crystal	space group	case	functional	remark	result
rutile titania	P4_2/mnm	Re substituting for Ti, charge 0, spin 3/2, about D2h symmetry, nucleus: Ti with 6 O at 1.93 to 1.99 Å, 3.57 Å from the atom with the most spin, mean of 4 alike	r²SCAN on HSE06 geometries	hardly checked against measurements for such a metal; much of the isotropic part may be the PAW potential's error; the orbital term is left out, and may be large; in a test radical the isotropic part was over 25% off the all-electron value	isotropic HFCC of titanium-47 -1.27 MHz
hafnon (hafnium orthosilicate)	-	complex formed by Ti substituting for Hf and P substituting for Si, charge -1, spin 1, about Cs symmetry, nucleus: Ti with 7 O at 2.13 to 2.46 Å, part of the defect and with the most spin	DD-PBE0 on HSE06 geometries	transition-metal guests' couplings missed their lab check; much of the isotropic part may be the PAW potential's error; the orbital term is left out, and may be large	isotropic HFCC of titanium-47 45.1 MHz
beta-Ga2O3	C2/m	Ti on Ga's site next to interstitial H, charge +1, spin 1/2, on the Ga site with 6 O at a mean 2.00 Å, about C1 symmetry, nucleus: Ti with 6 O at 1.95 to 2.21 Å, part of the defect and with the most spin	DD-PBE0 on HSE06 geometries	transition-metal guests' couplings missed their lab check; much of the isotropic part may be the PAW potential's error; the orbital term is left out, and may be large	isotropic HFCC of titanium-47 44.9 MHz
wurtzite aluminium nitride	P6_3mc	complex formed by Ti substituting for Al and Si substituting for Al, charge +1, spin 1/2, about C1 symmetry, nucleus: Ti with 4 N at 1.95 to 2.06 Å, part of the defect and with the most spin	r²SCAN on HSE06 geometries	transition-metal guests' couplings missed their lab check; much of the isotropic part may be the PAW potential's error; the orbital term is left out, and may be large; in a test radical the isotropic part was over 25% off the all-electron value	isotropic HFCC of titanium-47 21.7 MHz
β-Si3N4	P63/m	P on Si's site next to Ti on Si's site, charge -2, spin 1/2, about C1 symmetry, nucleus: Ti with 4 N at 1.93 to 1.99 Å, part of the defect and with the most spin	PBEsol on HSE06 geometries	transition-metal guests' couplings missed their lab check; much of the isotropic part may be the PAW potential's error; the orbital term is left out, and may be large	isotropic HFCC of titanium-47 21.5 MHz
tetragonal SrTiO3	I4/mcm	Ag on Ti's site, charge -1, spin 1, about C1 symmetry, nucleus: Ti with 6 O at 1.84 to 2.06 Å, 3.9 Å from the atom with the most spin, mean of 3 alike	PBEsol on HSE06 geometries	hardly checked against measurements for such a metal; some of the distortion may be the host's own	isotropic HFCC of titanium-47 -5.34 MHz; A_dip(⁴⁷Ti) (A∥ = A_iso + 2A_dip) -1.08 MHz